DFT results

gaseous Cr(PF3)4; ωB97M(2)//PBE0-D3(BJ); energy of the quintet relative to the singlet: 111.5 kJ/mol; energy of the triplet relative to the singlet: 84.4 kJ/mol